Simulation summary

monoclinic BaAs3 (C2/m) (+1.6% biaxial strain in (001), no Poisson relaxation) was studied in DFT-r2SCAN, where its mean distance to the nearest neighbour equals 2.673 Å, its shortest distance from Ba to its first shell of neighbours equals 3.307 Å and its longest distance from Ba to its first shell of neighbours equals 3.814 Å.

Within DFT-r2SCAN, rhombohedral Rh2PtNiAl4 (R-3m) ([1-100]–[0001] shear strain: +1.5%) is found to have a mean distance to the nearest neighbour of 2.526 Å, a shortest distance from Al to its first shell of neighbours of 2.494 Å and a longest distance from Al to its first shell of neighbours of 3.090 Å.

Within HSE06+D3, orthorhombic CuC2N3 (Cmcm) (+2% biaxial strain in (001), no Poisson relaxation) is found to have a mean distance to the nearest neighbour of 1.290 Å, a shortest distance from N to its first shell of neighbours of 1.163 Å and a longest distance from N to its first shell of neighbours of 1.280 Å.

Within DFT-r2SCAN, hexagonal CuScSn (P63mc) (at the lattice parameters of CuTiSn) is found to have a mean distance to the nearest neighbour of 2.636 Å and a mean distance from the Sc site to its 14 nearest neighbours of 2.967 Å.

Within DFT-r2SCAN, Re2CoZn (P4mm) (on the lattice of Mn2CoZn) is found to have a mean distance to the nearest neighbour of 2.535 Å and a mean distance from the Re site to its first shell of neighbours of 2.726 Å.

Within DFT-r2SCAN, monoclinic K2AsBr5 (C2) (at the lattice parameters of K2SbBr5) is found to have a mean distance to the nearest neighbour of 2.756 Å and a mean distance from the As site to its 5 nearest neighbours of 2.613 Å.

tetragonal AlRh (I41/amd) (at the lattice parameters of AlCu) was studied in DFT-r2SCAN, where its mean distance to the nearest neighbour equals 2.607 Å and its mean distance from the Rh site to its 12 nearest neighbours equals 2.653 Å.

rhombohedral Mg3Cu3In (R-3m) (at the lattice parameters of Mg3Rh3In) was studied in DFT-r2SCAN, where its mean distance to the nearest neighbour equals 2.683 Å and its mean distance from the Cu site to its 8 nearest neighbours equals 2.691 Å.